Within B3LYP, HgCd11Zn11BeO24 (P1, triclinic) is found to have a volume of 14 Å³/atom.

H at an interstitial site in PbZrI6 (P-31c, trigonal) was studied in r²SCAN+rVV10, against HSE06's band edges, where its defect's donor level, below the conduction-band bottom equals 1.14 eV, its defect's acceptor level, above the valence-band top equals 1.44 eV and its defect's deepest level, from the nearer band edge equals 1.14 eV.

Within r²SCAN, Cu3Pt3Ru4Ir2O24 (Immm) (remark: the magnetic order is undecided) is found to have a net moment of 0.0 μB/atom.

Ba7NiBi2 (Cmc21, orthorhombic) was studied in r²SCAN+rVV10, where its net moment equals 0.0 μB/atom.

Zn4OTe2S (I-4, tetragonal) was studied in HSE06+D3, where its energy of formation equals -0.8 eV/atom.

fluorite-type BaF2 was studied in r²SCAN, where its hole self-trapping energy equals 1.61 eV and its depth of the self-trapped hole's level equals 4.54 eV.

Within HSE06, LiCdGaS3 (Pnnm, orthorhombic) is found to have a calculated band gap of 2.3 eV.

Within HSE06, Rb2NaLiCa4I12 (P21/c, monoclinic) is found to have a calculated band gap of 4.9 eV.